Calculated properties

aqueous cleavage of the Ti-N bond of Ti(NH2)3-NHTi(NH2)3 (a cluster model of a nitrogen-rich nitride of Ti) by H2O2 (keeping its O-O bond), 3 further explicit waters, etchant at 1 mol/L, a path on which the metal first binds the new group / LC-ωPBE-D3(BJ)/SMD//B3LYP-D4 (remark: this method missed its lab check; includes the metal's uptake of water; the metal may hold too few waters; forms with a further bridge, which can be much lower, were left out) / relative free energy of the second transition structure (H transfer) at 25 °C, with the sum of the isolated reactants set to zero: -413.2 kJ mol⁻¹ / relative Gibbs energy of the third transition state (Ti-O bond formation, 25 °C, separated reactants = 0): -425.8 kJ mol⁻¹ / G_rel of intermediate 3 (bond intact, new non-H2O ligand on metal, zero at separated reactants, 25 °C): -501.3 kJ mol⁻¹
the aqueous cleavage of the Ta-O bond of TaO(OH)2-OTaO(OH)2 (a cluster model of Ta2O5) by F⁻, 2 further explicit waters, etchant at 1 mol/L, a path on which the metal first binds the new group / PBE0-D3(BJ)/SMD//B3LYP-D4 (remark: this method missed its lab check; in ωB97M-V/SMD it lies below a neighboring minimum, so is no barrier from that side; includes the metal's uptake of water; the metal may hold too few waters; forms with a further bridge, which can be much lower, were left out) / G_rel(TS2) at 25 °C (Ta–O bond rupture, isolated reactants = 0): -39.8 kJ mol⁻¹
the aqueous cleavage of the Si-O bond of Si(CH3)2(OH)-OH (a cluster model of a low-k organosilicate) by water, 3 further explicit waters, in pure water, associative path / LC-ωPBE-D3(BJ)/SMD//B3LYP-D4 (remark: this method missed its lab check; in ωB97M-V/SMD it lies below a neighboring minimum, so is no barrier from that side) / relative free energy of the second transition structure (H transfer) at 25 °C, with the sum of the isolated reactants set to zero: 121.8 kJ mol⁻¹ / ΔG(TS3, H transfer) vs. separated reactants at 25 °C: 125.5 kJ mol⁻¹
Ti-N scission by NH3 at an oxidized Ti nitride surface (aqueous, cluster model Ti(OH)3-NHTi(OH)3), 3 further explicit waters, etchant at 1 mol/L, a path on which the metal first binds the new group / ωB97M-V/SMD//B3LYP-D4 (remark: this method missed its lab check; no saddle was found, so a constrained structure stands in for it; includes the metal's uptake of water; the metal may hold too few waters; forms with a further bridge, which can be much lower, were left out) / G_rel(TS2) at 25 °C (Ti–N bond rupture, isolated reactants = 0): -17.2 kJ mol⁻¹
Nb-N scission by HF at an oxidized Nb nitride surface (aqueous, cluster model NbO(OH)2-NHNbO(OH)2), 3 further explicit waters, etchant at 1 mol/L, a path on which the metal first binds the new group / ωB97M-V/SMD//B3LYP-D4 (remark: this method missed its lab check; in ωB97M-V/SMD it lies below a neighboring minimum, so is no barrier from that side; includes the metal's uptake of water; the metal may hold too few waters; forms with a further bridge, which can be much lower, were left out) / relative free energy of the second transition structure (H transfer) at 25 °C, with the sum of the isolated reactants set to zero: -63.8 kJ mol⁻¹
Si–Ge bond cleavage in SiH(GeH3)2-GeH3 (a cluster model of SiGe) by aqueous F⁻ in the presence of NH4⁺, 3 further explicit waters, etchant at 1 mol/L, its parts already together, associative path / LC-ωPBE-D3(BJ)/SMD//B3LYP-D4 (remark: this method missed its lab check; no saddle was found, so a constrained structure stands in for it) / G_rel(TS2) at 25 °C (Si–Ge bond rupture, isolated reactants = 0): 108.9 kJ mol⁻¹
Ge–Ge bond cleavage in GeH(GeH3)2-GeH3 (Ge cluster model) by H2O, assisted by H3PO4, in aqueous solution, 3 further explicit waters, etchant at 1 mol/L, direct path with no adduct / ωB97M-V/C-PCM//B3LYP-D4 (remark: this method missed its lab check; in ωB97M-V/SMD it lies below a neighboring minimum, so is no barrier from that side) / relative free energy of the second transition structure (H transfer) at 25 °C, with the sum of the isolated reactants set to zero: 181.1 kJ mol⁻¹
attack by H2O2, with retention of its O–O bond, that ruptures the Sn–O bond of a Sn(OH)-OSnOH cluster representing SnO in aqueous medium, 3 further explicit waters, etchant at 1 mol/L, a path on which the metal first binds the new group / LC-ωPBE-D3(BJ)/SMD//B3LYP-D4 (remark: this method missed its lab check; in ωB97M-V/SMD it lies below a neighboring minimum, so is no barrier from that side; includes the metal's uptake of water; the metal may hold too few waters; forms with a further bridge, which can be much lower, were left out) / Gibbs energy change from the separated reactants to transition state 2 (formation of the Sn–O bond accompanied by hydrogen transfer) at 25 °C: -73.6 kJ mol⁻¹
the aqueous cleavage of the Ge-O bond of GeF3-OSi(OH)3 (a cluster model of a silicate of Ge) by OH⁻, 3 further explicit waters, etchant at 1 mol/L, associative path / ωB97M-V/C-PCM//B3LYP-D4 (remark: this method missed its lab check; in ωB97M-V/SMD it lies below a neighboring minimum, so is no barrier from that side) / TS2 free energy vs. free reactants (2 H transfers, 25 °C): -75.6 kJ mol⁻¹ / Gibbs free energy of the fourth transition state (2 H transfers) relative to the separated reactants at 25 °C: -102.1 kJ mol⁻¹ / ΔG(TS5) vs. separated reactants (H transfer, 25 °C): -108.7 kJ mol⁻¹
aqueous WO2(OH)-OWO2OH + F⁻ reaction (W–O cleavage, WO3 cluster model), 1 further explicit water, etchant at 1 mol/L, a path on which the metal first binds the new group / ωB97M-V/SMD//B3LYP-D4 (remark: this method missed its lab check; in ωB97M-V/SMD it lies below a neighboring minimum, so is no barrier from that side; includes the metal's uptake of water; the metal may hold too few waters; with so few waters the separated reactants lie too high, so the etchant seems too reactive; forms with a further bridge, which can be much lower, were left out) / Gibbs energy of the second transition state relative to the separated reactants (W-O forms, W-O breaks and H transfer, 25 °C): -64.2 kJ/mol
Si–N bond-breaking reaction between HF and Si(NH2)2(OH)-NHSiH3 (silicon nitride in the cluster approximation) under aqueous conditions, 2 further explicit waters, etchant at 1 mol/L, associative path / ωB97M-V/SMD//B3LYP-D4 (remark: this method missed its lab check; in ωB97M-V/SMD it lies below a neighboring minimum, so is no barrier from that side) / relative free energy of the second transition structure (H transfer) at 25 °C, with the sum of the isolated reactants set to zero: -6.6 kJ mol⁻¹ / ΔG(TS3, H transfer) vs. separated reactants at 25 °C: -8.8 kJ mol⁻¹ / ΔG(TS5) vs. separated reactants (H transfer, 25 °C): -18.6 kJ mol⁻¹
the aqueous cleavage of the Ge-Si bond of Ge(OH)2-Si on an edge of a ten-atom cage cut from silicon and capped with H, as on a (100) face, with Si elsewhere (a cluster model of SiGe) by F⁻, 3 further explicit waters, etchant at 1 mol/L, associative path / ωB97M-V/C-PCM//B3LYP-D4 (remark: this method missed its lab check; no saddle was found, so a constrained structure stands in for it) / G_rel(TS2) at 25 °C (Ge–Si bond rupture, isolated reactants = 0): 80.4 kJ mol⁻¹
the aqueous cleavage of the Al-P bond of Al(OH)2(H2O)-PH2 (a cluster model of AlP) by acid hydrolysis with H3O⁺, 3 further explicit waters, etchant at 1 mol/L, hydrolysis / ωB97M-V/SMD//B3LYP-D4 (remark: this method missed its lab check; in ωB97M-V/SMD it lies below a neighboring minimum, so is no barrier from that side; includes the metal's uptake of water; the metal may hold too few waters) / G_rel(TS2) at 25 °C (Al–P bond rupture, isolated reactants = 0): -65.5 kJ mol⁻¹
peroxyacetic acid oxidation of the Si-Si bond in Si(OH)3-Si(SiH3)2GeH3, a cluster model of SiGe, in water, 3 further explicit waters, etchant at 1 mol/L, multistep oxidation / ωB97M-V/SMD//B3LYP-D4 (remark: this method missed its lab check; in ωB97M-V/SMD it lies below a neighboring minimum, so is no barrier from that side) / relative free energy of the second transition structure (H transfer) at 25 °C, with the sum of the isolated reactants set to zero: 48.5 kJ mol⁻¹
the aqueous cleavage of the Hf-O bond of Hf(OH)3-OHf(OH)3 (a cluster model of HfO2) by HF2⁻, no further explicit waters, etchant at 1 mol/L, a path on which the metal first binds the new group / PBE0-D3(BJ)/SMD//B3LYP-D4 (remark: this method missed its lab check; includes the metal's uptake of water; the metal may hold too few waters; with so few waters the separated reactants lie too high, so the etchant seems too reactive; forms with a further bridge, which can be much lower, were left out) / Gibbs energy of the Hf–F bond-forming transition state (TS2) at 25 °C measured from the reactants at infinite separation: -32.4 kJ mol⁻¹ / relative Gibbs energy ΔG of INT2 (bond uncleaved, incoming non-water group bound to the metal, 25 °C, separated reactants as zero): -103.4 kJ mol⁻¹ / ΔG(TS3, H transfer) vs. separated reactants at 25 °C: -56.3 kJ mol⁻¹
aqueous cleavage of the Si-Si bond of Si(OH)-Si at a corner of a ten-atom cage cut from silicon and capped with H, as on a (111) face (a cluster model of silicon) by water (helped by H3PO4), 3 further explicit waters, etchant at 1 mol/L, associative path / r²SCAN-D4/SMD//B3LYP-D4 (remark: this method missed its lab check; no saddle was found, so a constrained structure stands in for it; in ωB97M-V/SMD it lies below a neighboring minimum, so is no barrier from that side) / Gibbs free energy ΔG at 25 °C of the second transition state, in which the Si–Si bond breaks, referenced to infinitely separated reactants: 94.2 kJ mol⁻¹